Calculated properties

The reaction O-Ni(iPr-amd)* + N2H4 → O-Ni(NHNH2)* + HiPr-amd (co-reactant's ligand exchange; following O-H* + Ni(iPr-amd)2 → O-Ni(iPr-amd)* + HiPr-amd; the grafted Ni is bonded to one O and one OH of the surface; iPr-amd = N,N'-diisopropylacetamidinato) on silanol-terminated SiO₂(101) in the α-cristobalite structure, αOH = 4.9 OH/nm² (single silanols only) (periodic surface cell, 1.63 nm²) was studied in r2SCAN+rVV10 (remark: not checked against measurements; the reference surface isn't in its lowest form; the reference surface relaxed to a lower form; the surface rearranged as it relaxed), where its adsorption energy before reaction, E(adsorbed) − E(separated) equals -1.36 eV, its reaction energy ΔE, separated reactants → separated products equals 1.32 eV, its E_rxn at the most stable site found (separated products vs. separated reactants) equals 0.55 eV, its E_rxn with the gaseous product still adsorbed, relative to the separated reactants equals -0.58 eV and its desorption energy of the gaseous product equals 1.91 eV.